First-principles data

formula	space group	case	theory	calculated bandgap [eV]	expt.
Ba2Bi2O7	C2/m	-	vdW-DF-cx	1.04	-
monoclinic MgZn3Hg2Te6	No. 5	-	HSE06	1.48	-
AgAlTe2	I-42d	at 1.5 GPa	DD-r2SCANH	2.40	AgAlTe2 (chalcopyrite, I-42d) at ambient pressure: band gap 2.27 eV (direct)
rhombohedral Co2Al2Cu	No. 160	-	r²SCAN	0.00	-
HfZrTi2Se8	-	sheet, -0.5% uniaxial strain in its plane, at right angles to a shortest lattice vector	N12-SX	0.56	-
tetragonal Ni3C2	No. 127	at 6 GPa	revTPSS	0.00	-
TiSOCl6	P-1	-	HSE06+D3(BJ)	3.70	-
trigonal ScInPbCl6	No. 149	+0.5% uniaxial strain along [0001]	LAK	3.56	-
trigonal MgCdZn4Se6	No. 156	-	PBE0-1/3	3.25	-
monoclinic C6H18Cl2N2Pd	No. 12	-	PBEsol	2.10	-
HfS3	P21/m	-0.5% uniaxial strain along [010]	GLLB-SC	1.96	unstrained HfS3 (ZrSe3 type, P21/m): optical gap 1.95 eV (diffuse reflectance spectroscopy)
orthorhombic ordered Ba0.5Ca0.5Cu2O3	No. 25	-	WC	0.00	-